Calculated properties

post-perovskite calcium stannate / HSE06's gap, shifted by Allen-Heine-Cardona theory (r2SCAN) and a learned potential's expansion (of a structure that only it relaxed) / renormalized bandgap at 300 K with phonons from r²SCAN: 3.59 eV
karrooite (magnesium dititanate) (Cmcm) / HSE06's gap, shifted by Allen-Heine-Cardona theory (r2SCAN) and a learned potential's expansion (of a structure that only it relaxed) / renormalized bandgap at 300 K with phonons from r²SCAN: 3.89 eV
zinc-blende LiF (F-43m) / HSE06's gap, shifted by Allen-Heine-Cardona theory (r2SCAN) and a learned potential's expansion (of a structure that only it relaxed) / renormalized bandgap at 300 K with phonons from r²SCAN: 8.70 eV